Calculated properties

- amorphous Si3N4 slab bearing 4.3 NH2 and 4.3 NH per square nanometer of surface, band of the Si-N stretch of NH2 bonded to Si (2 modes per cell) at the reacting site after the step N-H* + Hf(NMe2)4 → N-Hf(NMe2)3* + HNMe2, 1.2 nm² cell: DFT-PBEsol (remark: not checked against measurements; one small patch, and a learned potential made the glass; the product may have lower forms; rough, from few k-points) in-plane IR intensity per cell (x + y) 47 km/mol